Simulation summary

sodium lithium fluoride Na$_{2}$Li$_{3}$F$_{5}$ in No. 139, +3% (001) biaxial strain, out-of-plane dimension fixed; GGA-PBE; theoretical VBM–CBM gap 6.31 eV